Computed values

cassiterite (tin(IV) oxide), substitutional ruthenium on the tin site (Ru_Sn), charge +1, spin 3/2, about D2h symmetry, nucleus: Sn with 6 O at 2.06 to 2.13 Å, 3.74 Å from the atom with the most spin, mean of 4 alike
functional: PBEsol on HSE06 geometries
remark: the isotropic part lacks core polarization
Fermi contact term of the ¹¹⁹Sn hyperfine interaction: -12.4 MHz
anisotropic part (A∥ − a)/2 of the ¹¹⁹Sn hyperfine interaction: -1.42 MHz